Formula  Symmetry  Case  Method  Remark  Fermi contact term for ⁶⁹Ga [MHz]  Anisotropic part (A∥ − a_iso)/2 of the ⁶⁹Ga hyperfine interaction [MHz]
wurtzite GaN  P63mc, No. 186  W interstitial defect (W(i)), charge +1, spin 1/2, about Cs symmetry, nucleus: Ga with 2 N at 1.87 to 1.89 Å and 1 W at 2.34 Å, 2.34 Å from the atom with the most spin, mean of 2 alike  HSE06 hybrid DFT  the isotropic part lacks core polarization  92.3  15.0